Simulation summary

transition-state theory on r2SCAN+rVV10 gives the reaction O-H* + SiHCl3 → O-SiCl3* + H2 on amorphous Al2O3 with 7.2 OH per 100 Å² of surface (1.11 nm² supercell, gas pressure 10 Pa) (remark: this method missed its lab check on sticking probabilities; a higher saddle may lie on the way; includes a surface proton's move; one patch of a glass that a learned potential made; other bonds change too; the slab has a lower form; with estimated vibrations) a log10 of the site-normalized net reaction rate in s⁻¹ at 150 °C, with competing channels neglected of 3.7, a log10 of the site-normalized net reaction rate in s⁻¹ at 250 °C, with competing channels neglected of 3.0, a log10 of the site-normalized net reaction rate in s⁻¹ at 350 °C, with competing channels neglected of 2.4 and a log10 of the site-normalized net reaction rate in s⁻¹ at 450 °C, with competing channels neglected of 2.0. transition-state theory on rev-vdW-DF2//r2SCAN+rVV10 gives the reaction O-H* + Ru(EtCp)2 → O-Ru(EtCp)* + EtCpH (Ru(EtCp)2 = bis(ethylcyclopentadienyl)ruthenium) at a full inhibitor layer of pivalic acid (bound by tBuCOOH + OH* → C5H9O2* + H2O; 2.8 per nm²), less one molecule per cell, on amorphous SiO2 with 4.1 OH per nm² (1.45 nm² cell, gas at 10 Pa) (remark: not checked against measurements; an unconfirmed saddle; one patch of a glass that a learned potential made; the separated products may be too high; the slab has a lower form; with estimated vibrations) a log10 of the site-normalized net reaction rate in s⁻¹ at 150 °C, with competing channels neglected of -21.2, a log10 of the site-normalized net reaction rate in s⁻¹ at 250 °C, with competing channels neglected of -16.9 and a log10 of the site-normalized net reaction rate in s⁻¹ at 350 °C, with competing channels neglected of -14.1.